crystal & space group & case & theory & remark & result \\
\hline
Hf₃O₁₂SnSr₄ & P1̄ & F_O, Wyckoff 2i, x = 0.29, y = 0.78, z = 0.03, growth conditions giving the defect its lowest formation energy & r2SCAN with HSE06 band edges & further charges may be stable & defect formation enthalpy with the Fermi energy at midgap 0.42 eV \\
hexagonal Laves phase Be₂Mo (101̄0) & - & a half layer of Be termination above 2 Be and Mo₂Be & DFT (r2SCAN) & - & electron work function 4.71 eV \\